Formula & Space group & Method & Bandgap calculated with spin–orbit coupling (SOC) [eV] \\
\hline
Au$_4$Ca$_2$SrBa & R$\bar{3}$m, No. 166 & r²SCAN & 0.00 \\